First-principles data

DFT (PBE) gives CsCl-type LuPd in Pm-3m a D_calc of 11.42 g/cc, an atomisation energy per atom of 4.85 eV/atom and a density of states at the Fermi energy of 0.56 per eV per atom.
r2SCAN meta-GGA gives UO₂Br₂ in No. 62 a D_calc of 6.05 g/cc, an energy relative to competing phases of -13 meV/atom and an atomisation energy per atom of 5.14 eV/atom.
r²SCAN+rVV10 gives Zr₁₂P₁₃Se₁₁ in No. 25 a D_calc of 5.98 g/cc, an energy relative to competing phases of 21 meV/atom, an atomisation energy per atom of 5.40 eV/atom and a density of states at the Fermi energy of 0.27 per eV per atom.
Experimentally, V2ZnO6 (C2) has a density of 4.38 g/cm³ (single crystal, X-ray density). r²SCAN+U gives brannerite-type V₂ZnO₆ a D_calc of 4.37 g/cc and an energy relative to competing phases of 4 meV/atom.
r2SCAN meta-GGA gives BeLiSi₃N₅ in No. 4 a D_calc of 3.14 g/cc, an energy relative to competing phases of 37 meV/atom and an atomisation energy per atom of 5.65 eV/atom.
r²SCAN+rVV10 gives ThSrSb in No. 139 a D_calc of 7.69 g/cc, an energy relative to competing phases of 308 meV/atom, an atomisation energy per atom of 4.34 eV/atom and a density of states at the Fermi energy of 0.63 per eV per atom.
DFT (PBE) predicts that ThNi in Pnma has a D_calc of 11.18 g/cc, an energy relative to competing phases of -46 meV/atom, an atomisation energy per atom of 5.97 eV/atom and a density of states at the Fermi energy of 0.87 per eV per atom.
DFT (PBEsol) gives Ir₂RhTe₄Se₂ in No. 12 a D_calc of 9.73 g/cc and a density of states at the Fermi energy of 0.16 per eV per atom.